gas-phase abstraction reaction of ZnCl2 with SiH3 to give ZnCl and SiH3Cl / PBE0-D3(BJ)//ωB97X-D3(BJ) (remark: the same calculation in ωB97M-V missed its lab check on activation energies) / Δ‡H at 298 K (doublet PES, referenced to separated reactants): -3.0 kJ/mol
gas-phase reaction Hf(N(CH3)2)3Cp + HOSiH2OSiH2OH → Hf(OSiH2OSiH2OH)(N(CH3)2)3 + CpH, second reactant: a molecular model of a pair of neighbouring silanols; surface modeled: silica / r²SCAN-D4//ωB97X-D3(BJ) (remark: not checked against measurements; a proton relay through the neighboring OH wasn't searched, and can be far lower; another of the model's groups binds in the highest saddle, which may lie too low) / activation enthalpy at 298 K relative to the separated reactants on the singlet surface: -2.5 kJ/mol
the gas-phase reaction SiF4 + H2S → SiF3(SH) + HF / ωB97M-V//PBE0-D3(BJ) (remark: not checked against measurements; the barrier from the reactants' complex may be much higher) / ΔH^‡ at 298 K for one step, referenced to isolated reactants: 165.1 kJ/mol / one-step Gibbs activation energy at 298 K and 1 bar with respect to the free reactants: 205 kJ/mol / one-step Gibbs activation energy at 500 K and 1 bar with respect to the free reactants: 233 kJ/mol / one-step Gibbs activation energy at 700 K and 1 bar with respect to the free reactants: 260 kJ/mol
gas-phase reaction Ni(Me-amd)2 → Ni(CH3NC(CH3)NCH2) + HMe-amd, HMe-amd: N,N'-dimethylacetamidine, Me-amd: N,N'-dimethylacetamidinate / CCSD(T)//PBE0-D3(BJ) (remark: the same calculation in ωB97M-V missed its lab check on main-group barriers; the saddle lies below the separated products; the program warned about an electronic state; a bond opens before this saddle, over an unknown barrier) / enthalpy of activation at 298 K for a single step: 200.3 kJ/mol